DFT results

Compound, System, Method, Result
transition state of the gas-phase ligand exchange PtH2(MeCp)(CH3) + BH3 → PtH3(MeCp) + BH2CH3, on the S = 0 spin surface, ωB97X-D3(BJ), r_B–C (forming bond) 2.42 Å; Mayer bond order of the forming B-C bond 0.19
intermediate in the insertion reaction B(CH3)3 + GeH2 → CH3B(CH3)GeH2CH3 in the gas phase, "spin multiplicity 1, containing both the breaking and the forming bonds", ωB97X-D3(BJ), B–C separation for the bond that undergoes scission in the reaction 1.74 Å; bond order (Mayer) of the B–C bond broken on going from reactants to products 0.81; distance between the B and Ge atoms that become bonded in the reaction 2.33 Å; bond order (Mayer) of the B–Ge bond formed on going from reactants to products 0.37; distance between the Ge and C atoms that become bonded in the reaction 2.23 Å; bond order (Mayer) of the Ge–C bond formed on going from reactants to products 0.43